We ran TASK on an O vacancy near the interface of amorphous HfO2 on monolayer WSe2 (4.2 Å into the amorphous HfO2 from interface 2, at a site bonded to 3 Hf) (remark: one site in one model; one charge is only metastable; a nearby site is lower; a lower state of another sort isn't counted; a lower structure may be missing; the same calculation in HSE06 missed its lab check) and found that its transition level above valence band of monolayer WSe2 (+2/+1) is 1.53 eV.
When a singly coordinated O bonded to one Al near the a-Al<sub>2</sub>O<sub>3</sub>/monolayer WSe<sub>2</sub> interface (1.2 Å from interface 2 on the amorphous Al<sub>2</sub>O<sub>3</sub> side) is calculated with r²SCAN+rVV10 (remark: one site in one model; one charge is only metastable; not converged with the cell's size; the same calculation in HSE06 missed its lab check), the transition level above valence band of monolayer WSe2 (+1/0) is -1.14 eV.